According to r²SCAN+rVV10, tetragonal Cs3Eu2I2Br5 (I4/mmm, tetragonal) has a Eu magnetic moment of 6.87 μ_B.
According to r²SCAN shifted to the HSE06 gap, orthorhombic SrCuScSe3 (Cmcm, orthorhombic) has a zero-frequency electronic refractive index of 2.69, a high-frequency relative permittivity of 7.26, a n(589 nm) of 3.01, a birefringence in the long-wavelength limit of 0.151, a birefringence at 589 nm of 0.198 and a direct absorption edge (α = 1 μm⁻¹) of 1.90 eV.